According to r²SCAN+rVV10, a 6-layer stack of BN in Ab Bc Ca Ab Bc Ab stacking (bottom-up stacking notation, uppercase anions) (remark: not checked against measurements) has a share of the valence band maximum on layer 6 from the bottom of 0.00 %, a conduction band minimum relative to the vacuum above (at M) of -1.226 eV, a share of the conduction band minimum on layer 1 from the bottom of 1 %, a share of the conduction band minimum on layer 2 from the bottom of 5 %, a share of the conduction band minimum on layer 3 from the bottom of 17 % and a share of the conduction band minimum on layer 4 from the bottom of 31 %.
At the rev-vdW-DF2 with spin-orbit coupling level, a 6L MoS2 stack with AbA BcB AbA CaC BcB CaC stacking (bottom-up stacking notation, uppercase anions) (remark: not checked against measurements) shows a share of the valence band maximum on layer 6 from the bottom of 0.00 %, a conduction band minimum relative to the vacuum above (at 0.56 of the way from Γ to K) of -4.608 eV, a share of the conduction band minimum on layer 1 from the bottom of 1 %, a share of the conduction band minimum on layer 2 from the bottom of 3 %, a share of the conduction band minimum on layer 3 from the bottom of 11 % and a share of the conduction band minimum on layer 4 from the bottom of 29 %.